DFT results

monoclinic V$_{3}$Ti$_{2}$Si$_{4}$ (P2$_{1}$/c), (010) face, 6.4 Å thick film | LDA (remark: doubtful: it includes the strain energy of another functional's geometry) | E$_{surf}$: 2.91 J/m^2
B3AlNP3 (Amm2) | r²SCAN | Hill-averaged shear modulus G$_{H}$: 136.8 GPa | isotropic Young's modulus in the Voigt–Reuss–Hill (VRH) scheme: 321.7 GPa | Poisson's ratio (Hill): 0.176 | calculated Vickers hardness (empirical relation): 20.66 GPa | polycrystalline longitudinal elastic wave velocity v$_{l}$: 10.88 km s⁻¹ | shear sound speed (polycrystalline): 6.826 km s⁻¹
1T-titanium disulfide, Rh$_{\mathrm{Ti}}$, site fraction 1/9 | optB86b-vdW (remark: doubtful: it includes the strain energy of another functional's geometry) | ΔE$_{sub}$: 3.13 eV
monoclinic Al$_{2}$MgBa$_{2}$As$_{4}$ (C2/m) | r²SCAN | smallest interatomic separation: 2.397 Å
TiIrGe (P-6m2), (11-20) surface, 8.5 Å film | optB88-vdW (remark: doubtful: it includes the strain energy of another functional's geometry) | E$_{surf}$: 2.11 J/m^2
rock-salt scandium monosulfide (Fm$\bar{3}$m), Li$_{\mathrm{Sc}}$, 12.5% Li substitution | r²SCAN | N(E) within ~0.4 eV of E$_{F}$: 0.452 states/eV per atom
cubic K$_{2}$RbP (Fm$\bar{3}$m), S$_{\mathrm{P}}$, site fraction 1/8 | r2SCAN+D3(BJ) | calculated max. energy gap near E$_{F}$: 1.437 eV | calculated occupied-unoccupied gap: 0.000 eV
trigonal Cu$_{2}$YBaGe$_{2}$ (P$\bar{3}$m1), La$_{\mathrm{Ba}}$, site fraction 1/4 | SG4 | N(E) within ~0.4 eV of E$_{F}$: 0.425 states/eV per atom
tetragonal Cu$_{2}$Ag$_{3}$ (I4/mmm), Au$_{\mathrm{Cu}}$, site fraction 1/10 | r²SCAN (remark: doubtful) | N(E) within ~0.4 eV of E$_{F}$: 0.238 states/eV per atom
tetragonal Zn$_{2}$Pd$_{3}$Ti (P4/mmm), (110) face, 8.1 Å thick film | r2SCAN+D3(BJ)-ATM | work function φ: 4.36 eV
rhombohedral NiRu$_{3}$Sc$_{2}$ (R$\bar{3}$m), neutral O$_{\mathrm{i}}$, 24-atom host supercell, chemical potentials taken from the elemental phases | GGA-PBEsol | ΔE$_{f}$: -1.55 eV
trigonal Zn$_{3}$CdS$_{2}$Te$_{2}$ (P3m1), (11$\bar{2}$0) face, 6.2 Å thick film | HSE06 | calculated energy gap: 2.71 eV
orthorhombic Ca$_{2}$BN$_{2}$F (Pnma), Si$_{\mathrm{B}}$, site fraction 1/8 | HSE06 | ΔE$_{sub}$: 3.21 eV
rhombohedral hexalithium uranate (R$\bar{3}$m), Na$_{\mathrm{Li}}$, 8.33% Na substitution | HSE06 | calculated max. energy gap near E$_{F}$: 4.171 eV | calculated occupied-unoccupied gap: 4.171 eV
Ca2AuO2Br (R-3m), (11-20) surface, 3.8 Å film | WC | calculated energy gap: 2.84 eV
orthorhombic Ni$_{2}$PtRu$_{3}$ (Pmma), (100) face, 3.7 Å thick film | GGA-PBEsol | E$_{surf}$: 2.70 J/m^2
LaSc2Ga2 (I4/mmm) | HSE06 | calculated energy gap: 0.00 eV
RaFeTeO6 (P312), neutral O vacancy, 27-atom cell | HISS | calculated max. energy gap near E$_{F}$: 1.816 eV | calculated occupied-unoccupied gap: 1.816 eV | net μ$_{spin}$ per cell: 8 Bohr magnetons | largest atomic spin magnetic moment: 3.318 Bohr magnetons
tetragonal V$_{8}$N (P4$_{2}$/mnm) | SevenNet-l3i5 (machine-learned potential) | formation energy: -0.33 eV/atom
orthorhombic RuV$_{2}$ (Cmcm), (001) face, 8.4 Å thick film | r²SCAN | mean distance to the closest neighbouring atom: 2.510 Å | film thickness (nucleus to nucleus): 6.320 Å | smallest interatomic separation: 2.433 Å
tetragonal AgNi$_{2}$Si (P4/mmm), (110) face, 3.9 Å thick film | LDA | work function φ: 4.88 eV
tetragonal Sn$_{4}$Au$_{5}$Cu (I4), (110) face, 11.8 Å thick film | GGA-PBEsol | N(E) within ~0.2 eV of E$_{F}$: 0.362 states/eV per atom
K4AgCl5 (I4), (100) surface, 19.1 Å film | PBEsol+D3 | EA: 1.86 eV
monoclinic magnesium pyrovanadate (C2/m), neutral Vac$_{\mathrm{O}}$ (4-fold site), 33-atom host supercell, chemical potentials taken from the elemental phases | LAK (remark: doubtful: it includes the strain energy of another functional's geometry) | ΔE$_{f}$: 4.31 eV